Computed values

- Al2Pd6Si (#189): DFT-r2SCAN shear modulus 34.2 GPa, Young modulus 96 GPa
- Cu2RbI3 (#63): DFT-r2SCAN shear modulus 7 GPa, Young modulus 18 GPa
- MoTaC (#156), spin polarization neglected: DFT-r2SCAN shear modulus 158 GPa, Young modulus 398 GPa
- NiBaC2 (#63): r2SCAN+rVV10 shear modulus 60 GPa, Young modulus 149 GPa
- CrIr3 (P63/mmc): DFT-r2SCAN shear modulus 175 GPa, Young modulus 443 GPa
- In2NiY (#63): DFT-r2SCAN shear modulus 46 GPa, Young modulus 119 GPa
- In4IrBa (#51): DFT-r2SCAN shear modulus 32 GPa, Young modulus 81 GPa
- Li2Mo5Ga (P4/mmm): DFT-PBE shear modulus 56 GPa, Young modulus 148 GPa